DFT results

| Compound | Symmetry | Case | Functional | Remark | Result |
|---|---|---|---|---|---|
| H2O on GaN(10-10) with every top Ga capped by one NH2 and every top N capped by one H | - | coverage 1.01 per nm², intact | ωB97M-V//r²SCAN+rVV10 | not checked against measurements | adsorption energy (negative if bound) -0.49 eV |
| the reaction Al(Me-amd)Cl* → AlCl* + Me-amd* on Al/Ir-terminated IrAl(110) | - | Me-amd: N,N'-dimethylacetamidinate | harmonic transition-state theory on r²SCAN+rVV10//rev-vdW-DF2 | the same calculation in rev-vdW-DF2 missed its lab check on barriers | log10 of the forward rate constant in s⁻¹ (200 °C) 9.3; log10 of the forward rate constant in s⁻¹ (300 °C) 9.9; log10 of the forward rate constant in s⁻¹ (400 °C) 10.3; log10 of the backward rate constant in s⁻¹ (300 °C, per site at unit coverages) 10.3 |
| CuAl2 | I4/mcm | free-standing 1.84 nm thick (110) film, 17 atomic layers, both faces Al-terminated and cut 1.35 Å above the next Al layer, with 4.9 O atoms/nm² adsorbed in an ordered layer on the top face | PBEsol on rescaled r²SCAN geometries | not checked against measurements | adsorption energy per O atom (against ½ O2, negative if bound, without zero-point energy) -4.16 eV |
| first transition state in the aqueous cleavage of the Si-N bond of Si(NH2)3-NHSiH3 (a cluster model of silicon nitride) by water (helped by F⁻) | - | 3 further explicit waters, etchant at 1 mol/L, associative path; at this point: Si-O forms and 2 H transfers | ωB97M-V/SMD//B3LYP-D4 | - | Si-N Wiberg bond order (bond to the leaving group) 0.73; intrinsic atomic orbital charge on the central Si 1.70 e; intrinsic atomic orbital charge on the leaving N -1.18 e; Si-O Wiberg bond order (forming bond) 0.44 |
| TiCl4 adsorbed on W(110), with half a layer of O in threefold hollows (2×1) | - | coverage 0.88 per nm², intact | r²SCAN+rVV10 | partly dissociated, with a bond stretched by over 18%; at best metastable, as a reacted form is lower in r2SCAN+rVV10 | deformation energy of the surface 0.60 eV; deformation energy of the adsorbate 1.97 eV; interaction energy of the deformed adsorbate and surface -4.21 eV; nonlocal dispersion term of the adsorption energy -0.71 eV; zero-point energy change on adsorption 0.01 eV; highest harmonic wavenumber of the adsorbate 459 cm-1 |
| O-covered NiAl(110) at a coverage of 26.0 O atoms/nm², starting from the clean surface | - | reaction O(g) → O(surface), 0.92 nm² cell | RPBE//r²SCAN+rVV10 | r2SCAN+rVV10 missed its lab check; a rebuilt layer, which a real surface needn't reach | mean reaction energy (from zero up to this coverage) -6.27 eV |
| adlayer of atomic Si on Si-terminated hexagonal MoSi2(10-11) | - | 1.07 nm² cell | r²SCAN+rVV10//rev-vdW-DF2 | not checked against measurements | mean formation energy per adsorbate (0.9 per nm², against SiH4(g) and H2(g)) -0.62 eV; mean formation energy per adsorbate (3.7 per nm², against SiH4(g) and H2(g)) -0.45 eV; mean formation energy per adsorbate (5.6 per nm², against SiH4(g) and H2(g)) -0.30 eV; mean formation energy per adsorbate (7.5 per nm², against SiH4(g) and H2(g)) -0.19 eV; mean formation energy per adsorbate (9.4 per nm², against SiH4(g) and H2(g)) -0.18 eV; mean formation energy per adsorbate (11.2 per nm², against SiH4(g) and H2(g)) -0.16 eV |
| non-crystalline In–Ga–Zn oxide with [In]:[Ga]:[Zn] = 10:1:1 | - | O atom (bonded to 4 In at 2.15 to 2.23 Å), defect-free, quenched sample 1 | DFT-r2SCAN | such values missed their lab check; a learned potential made the glass; the sign means little, as η is near 1 | quadrupole coupling C_Q of ¹⁷O -1.80 MHz; field-gradient asymmetry η 0.93 |
| the gas-phase dissociation P(OMe) → P + OCH3 | - | - | B2GP-PLYP-D3(BJ)//ωB97X-D3(BJ) | not checked against measurements | bond dissociation energy at 0 K 3.27 eV |
| Hf0.5Zr0.5O2:Al,F (antipolar Pbca, Al = 12.5% of cations, F = 6.25% of anions) | - | stress-free, one quasi-random Hf14Zr14Al4O60F4 cell | DFT-r2SCAN | not checked against measurements; a more distorted form of the stress-free polar phase is lower | energy relative to the polar Pca21 phase 20.7 meV per formula unit |
| non-crystalline In–Ga–Zn oxide with [In]:[Ga]:[Zn] = 5:1:6 | - | Zn atom (bonded to 5 O; 3.81 Å from the defect) at an O vacancy (charge +2; the missing O was bonded to 4 In; nearest metals In at 1.7 Å, In at 2.1 Å, In at 2.3 Å, In at 2.5 Å and Zn at 3.2 Å) | DFT-r2SCAN | such values missed their lab check; a learned potential made the glass; includes a lasting rearrangement of the glass | quadrupole coupling C_Q of ⁶⁷Zn -11.5 MHz; field-gradient asymmetry η 0.63 |
| Sc2Al | P63/mmc | - | rev-vdW-DF2 | - | volume 21.0 Å³/atom |